Calculated properties

1. amorphous SiO$_2$ surface with OSiMe3 and OH coverages of 2.1 and 2.1 nm⁻², respectively, etch step (*O)3Si(OH) + HCl(g) → (*O)3SiCl + H2O(g) (HCl replacing OH), four-coordinate Si site, Si-O = 1.60/1.61/1.62/1.65 Å in the initial state, 1.62 Å bond dissociates, 1.45 nm² periodic cell: HSE06-D3(BJ)//r2SCAN+rVV10 with a CCSD(T) cluster correction (remark: not checked against measurements; one patch of a glass that a learned potential made; one site of one small amorphous model) energy of adsorption before reaction (negative = favourable) -0.22 eV, reaction energy ΔE$_r$ (free reactants → free products) 0.38 eV, reaction energy ΔE$_r$ (free reactants to adsorbed products, desorption excluded) 0.56 eV, E$_{des}$ of the gaseous product -0.18 eV